When a (001)-oriented surface of ZnPSe2S (P-1, No. 2) is calculated with r²SCAN, the surface energy γ is 0.03 J/m2.
When a (001)-oriented surface of Cu9O10 (P-1, No. 2) is calculated with r2SCAN+U+rVV10, the surface energy γ is 0.40 J/m2.
We ran r²SCAN on a (311)-oriented surface of ThTcCoSi2 (Cccm, No. 66) and found that its surface energy γ is 1.73 J/m2.
We ran DFT-LDA on the (110) surface of PrNiGe3 (I4mm) (no spin) and found that its surface energy γ is 1.23 J/m2.